## cubic Ag2O in Pn-3m, no spin
r2SCAN results
mass density: 7.15 g cm⁻³
cohesive energy: 3.01 eV/atom
measured: Ag2O (Pn-3m): density = 7.14 g/cm³ (298 K), cohesive energy = 2.9342 eV per atom (enthalpy of atomisation at 298 K)

## Y4SiTe3 in #65
r2SCAN+rVV10 results
mass density: 5.64 g cm⁻³
energy relative to competing phases: 9 meV atom⁻¹
cohesive energy: 5.19 eV/atom
density of states at the Fermi level: 0.39 per eV per atom